* ZrTi₂CN₂ (I4mm, no. 107), B-on-N substitution (BN) (next to 2 Ti and 4 Zr), site fraction 1/10: PBEsol electronic DOS in a window of about ±0.4 eV centered on the Fermi energy 0.326 states/eV per atom
* ScB₂ (Cmmm, no. 65): PBE electronic DOS in a window of about ±0.4 eV centered on the Fermi energy 0.298 states/eV per atom, direction-averaged Drude plasma frequency 5.539 eV, mean ρ_0 × λ over crystal directions 9.993 10⁻¹⁶ Ω m²
* Pb₃TaScGe (C2, no. 5): r2SCAN electronic DOS in a window of about ±0.4 eV centered on the Fermi energy 0.500 states/eV per atom
* Pt₄ZrLu (C2/m, no. 12): PBE electronic DOS in a window of about ±0.4 eV centered on the Fermi energy 0.687 states/eV per atom
* CuAl2-type NiTa₂, Co-on-Ni substitution (CoNi), x_Co = 6.25%: PBEsol electronic DOS in a window of about ±0.4 eV centered on the Fermi energy 0.907 states/eV per atom
* AuCoSe₄ (P2₁/c, no. 14): PBE electronic DOS in a window of about ±0.4 eV centered on the Fermi energy 0.529 states/eV per atom
* SnSi₇C₄Ge₄ (P3m1, no. 156): GFN1-xTB (tight binding) electronic DOS in a window of about ±0.4 eV centered on the Fermi energy 0.084 states/eV per atom, G_H 49.96 GPa, modulus of elasticity (Hill average) 130.1 GPa, elastic constant C11 173.9 GPa, elastic constant C12 70.09 GPa, elastic constant C13 68.67 GPa
* Fe₂Re₂HfMg (Pm, no. 6), neutral Fe-site vacancy (VFe) (site 1 of 3), 36 atoms per supercell: PBEsol electronic DOS in a window of about ±0.4 eV centered on the Fermi energy 0.910 states/eV per atom, spin polarisation in the vicinity of the Fermi level -3.91 %, M_tot per cell 9.6 μB, maximum site-projected spin moment 1.245 μB
* L12 AgAu3 (Pm-3m): PW91 electronic DOS in a window of about ±0.4 eV centered on the Fermi energy 0.286 states/eV per atom
* ZrTi2C3 (P-3m1), B substituting for C (next to 3 Ti and 3 Zr), 1 in 12: LDA electronic DOS in a window of about ±0.4 eV centered on the Fermi energy 0.197 states/eV per atom
* ordered Cu₂Sb₀.₂₅As₀.₇₅ (Amm2, no. 38), Sn-on-As substitution (SnAs) (site 1 of 2), site fraction 1/6: LDA electronic DOS in a window of about ±0.4 eV centered on the Fermi energy 0.312 states/eV per atom
* Nb₂CS₂ (R3̄m, no. 166), Ta-on-Nb substitution (TaNb), x_Ta = 7.14%: PBE+D3(BJ) electronic DOS in a window of about ±0.4 eV centered on the Fermi energy 0.284 states/eV per atom
* ordered Ta₀.₅Nb₀.₅C (P6̄m2, no. 187): r²SCAN+SOC electronic DOS in a window of about ±0.4 eV centered on the Fermi energy 0.679 states/eV per atom
* RbBi2 (Fd-3m), K substituting for Rb, 1 in 8: r2SCAN (remark: doubtful) electronic DOS in a window of about ±0.4 eV centered on the Fermi energy 0.404 states/eV per atom
* Mo₅W (P2/m, no. 10), Ta-on-W substitution (TaW), x_Ta = 16.7%: PBEsol electronic DOS in a window of about ±0.4 eV centered on the Fermi energy 0.602 states/eV per atom
* AlTaB₄ (Pmmm, no. 47): SCAN electronic DOS in a window of about ±0.4 eV centered on the Fermi energy 0.177 states/eV per atom